r2SCAN+rVV10 predicts that BaGe2 [Pnma] has a shear modulus G of 21 GPa and a Young modulus of 53 GPa.
DFT-r2SCAN gives Hg2AgBS4 [I-4] a shear modulus G of 21 GPa and a Young modulus of 57 GPa.
DFT-PBEsol gives Ti5ZnN6 [C2/m] a shear modulus G of 176 GPa and a Young modulus of 438 GPa.
DFT-r2SCAN gives Li4Ta3TeO12 [P1] a shear modulus G of 91 GPa and a Young modulus of 221 GPa.
DFT-r2SCAN predicts that μ-Fe7Nb6 [R-3m] has a shear modulus G of 91 GPa and a Young modulus of 233 GPa.
DFT-r2SCAN predicts that Fe11Mo6C5 [C2/m] has a shear modulus G of 94 GPa and a Young modulus of 245 GPa.
r2SCAN+rVV10 predicts that aluminum monosulfide (AlS) [R3m] has a shear modulus G of 22 GPa and a Young modulus of 54 GPa.
DFT-r2SCAN predicts that CoScGe [Pnma] has a shear modulus G of 77 GPa and a Young modulus of 190 GPa.
r2SCAN+D4 predicts that Sc2GeCl2 [R-3m] has a shear modulus G of 17 GPa and a Young modulus of 42 GPa.
DFT-r2SCAN gives Pr2Ca13 [P-1] a shear modulus G of 10 GPa and a Young modulus of 24 GPa.
r2SCAN+rVV10 gives InBa2O3Cl [P4/nmm] a shear modulus G of 37 GPa and a Young modulus of 97 GPa.
r2SCAN+rVV10 predicts that bismuth tantalate (BiTaO4) [Pnna] has a shear modulus G of 48 GPa and a Young modulus of 125 GPa.